DFT results

Task: estimate the r²SCAN+rVV10 result for the etch step (*N)SiF3 + HF(g) + NH3(g) → *NH + NH3(g) + SiF4(g) (HF breaking the last Si-N back bond, with NH3 as the proton's relay; once the site has reacted with 2 HF) on amorphous Si3N4 functionalized with NH2 (4.3/nm²) and NH (4.3/nm²) (scission of the 1.68 Å bond at the Si with starting bonds Si-F 1.57, 1.58, 1.59 Å and Si-N 1.68 Å, in-plane cell area 1.16 nm²) (remark: not checked against measurements; its edge-sharing tetrahedra may be unusually reactive; one patch of a glass that a learned potential made; one site of one small amorphous model; the reference surface relaxed to a lower form; the surface is metastable, as it has a lower form).
Answer: relative energy of the separated products (separated reactants = 0) -0.77 eV, reaction energy from separated reactants to adsorbed products -2.13 eV and combined desorption energy of the two volatile products 1.35 eV

Q: What does rev-vdW-DF2//r²SCAN+rVV10 give for the reaction SiHCl* → SiH* + Cl* (decomposition of an adsorbed fragment; the group's Cl moves to a surface Ge atom that is three or more bonds from its site) bridging neighbouring atoms of two dimers in one row (Ge and Ge) on Si(001) 2×1 surface with the first layer replaced by Ge, without co-adsorbates (A = 2.36 nm² per surface cell) (remark: not checked against measurements; the reference surface relaxed to a lower form)?
A: The ΔE_rxn is 0.22 eV.